single interstitial Pt atom in a-Si2N2O, mean over cells' lowest sites / r²SCAN (remark: not checked against measurements; a learned potential made the glass; the guest binds to a flaw of the glass in some cells; inside a band) / trap level E_t − E_v (2+/1+): -0.24 eV
amorphous GaZnO_x (Ga/Zn = 2/1), Ga atom (neighbours O at 1.84, 1.84, 1.84 and 1.92 Å; nearest metal Ga at 3.03 Å; 4.82 Å from the defect) at an O vacancy (charge +1; the missing O was bonded to 2 Ga and 1 Zn; nearest metals Ga at 1.7 Å, Ga at 1.8 Å, Zn at 2.1 Å, Zn at 3.1 Å and Ga at 3.3 Å) / LAK on r²SCAN geometries (remark: not checked against measurements; a learned potential made the glass; the isotropic part lacks core polarization; this form is never the stable one in HSE06) / ⁶⁹Ga isotropic HFC constant: 82.2 MHz / ⁶⁹Ga principal HFCC (smallest in magnitude): 80.1 MHz / principal ⁶⁹Ga hyperfine coupling constant of intermediate magnitude: 80.4 MHz / ⁶⁹Ga HFC tensor principal value of greatest magnitude: 86.2 MHz
A-lanthanum sesquioxide, nearest-neighbor Y_{La}–Zr_{La} pair, charge 0, spin 1/2, about Cs symmetry, nucleus: La with 7 O at 2.37 to 2.97 Å, 3.62 Å from the atom with the most spin, mean of 2 alike / HSE06 (remark: this charge is never the stable one; the isotropic part lacks core polarization) / A_iso(¹³⁹La): -11.4 MHz / anisotropic ¹³⁹La hyperfine coupling constant b (A∥ = a + 2b): 3.59 MHz
aluminium nitride (AlN), Sn_{Al} defect, charge 0, spin 1/2, about Cs symmetry, nucleus: Sn with 4 N at 2.10 to 2.16 Å, part of the defect and with the most spin / HSE06 (remark: this charge is never the stable one; the isotropic part lacks core polarization) / principal ¹¹⁹Sn hyperfine coupling constant of smallest magnitude: -10627 MHz / intermediate-magnitude principal value of the ¹¹⁹Sn hyperfine tensor: -10630 MHz / principal ¹¹⁹Sn hyperfine coupling constant of largest magnitude: -10965 MHz
IrF(ads) → Ir(ads) + F(ads) on Si-covered Ir(111) (16.5 Si atoms/nm²), 1.03 nm² cell / rev-vdW-DF2 (remark: this method missed its lab check on clean surfaces' barriers; the surface itself rearranges; the layer rearranges into a lower form than its reference; the layer has a lower arrangement that the search missed; counts from the reactant's rearranged layer; the top may be too high, as its layer is in a higher form than the reactant's; the layer is metastable) / forward activation barrier from the adsorbed reactant: 0.31 eV
Sn-for-W substitution in amorphous Ru46W28N26, mean over sites / RPBE on r²SCAN geometries (remark: not checked against measurements; a learned potential made the glass; only 2 sites gave a value; sites were chosen for an easy hop of the host's atom) / migration barrier into a neighboring W vacancy: 1.72 eV
rhombohedral Bi2Se3 (R-3m), interstitial Au, with the pure elements as reservoirs / HSE06 (remark: a lower state may be missing; not checked against measurements) / ΔH_f (E_F = E_VBM + E_g/2): 0.74 eV / energetically most favorable charge state, Fermi level halfway between VBM and CBM: 1 e / energy of formation for net charge +3 with the electron chemical potential at the VBM: 0.15 eV / energy of formation for net charge +1 with the electron chemical potential at the VBM: 0.32 eV
otherwise H-covered Ge(110), band of the Ge-H stretch of GeH bonded to three Ge (2 modes per cell) at the reacting site after the step B2H6(g) → BH3* + BH3(g) (at two bonded surface atoms (bare Ge and bare Ge)), 1.4 nm² cell / PBEsol (remark: the product may have lower forms) / ⟨d⟩ of the stretching bonds: 1.551 angstrom